Calculated properties

With PET-MAD-S 1.6 (machine-learned potential), we obtain for In2GaAl5N8 [P3m1] (-0.8% biaxial strain in the (0001) plane) a volume per atom of 11.6 Å^3/atom.

Calculations on Pb2SnSe3 [Pmmm] (at 4.5 GPa) with PBE yield a volume per atom of 24.7 Å^3/atom.

With r2SCAN, we obtain for In₄BP₅ [Cm, No. 8] ((001) biaxial strain, ε = +1%) a volume per atom of 22.7 Å^3/atom.

With GFN1-xTB (tight binding), we obtain for Co₃Ni₂Si₁₀ [Immm, No. 71] ((001) biaxial strain, ε = +3%) a volume per atom of 14.4 Å^3/atom.